Simulation summary

## trigonal C3 Hf1 Nb1 Ti1 [P3m1]
PET-OMAD-S (machine-learned potential) results
K0: 254 GPa

## spinel cadmium indate [Fd-3m]
HSE06@PBE results
calculated maximum bandgap in the neighbourhood of the Fermi energy: 2.283 eV
calculated electronic gap between occupied and empty levels: 2.283 eV

## 211 MAX phase vanadium aluminum carbide, (10-10) slab, 7.6 Å film
PBE results
surface energy γ: 3.02 J/m²

## hexagonal Ba1 Sn5 [P6/mmm], germanium dopant on a tin site (GeSn) (4-fold site), 20% Ge
PBE results
density of states N(E) averaged over approximately EF ± 0.4 eV: 0.477 states/eV per atom